Computed values

Formula & System & Theory & Remark & Hirshfeld charge on W [e] & Hirshfeld q$_{min}$(Cl) [e] & Most positive Cl net atomic charge by Hirshfeld partitioning [e] & Total Hirshfeld charge of the OC(CH₃)₃ fragment [e] & Hirshfeld spin population on the W atom & Least positive Hirshfeld spin population of any chlorine atom \\
\hline
gaseous WCl5(OtBu)⁺ & doublet, cation of: (tert-butoxo)pentachlorotungsten & ωB97X-D3(BJ) & the ion is at best metastable & 0.65 & -0.04 & 0.07 & 0.29 & 0.01 & 0.00 \\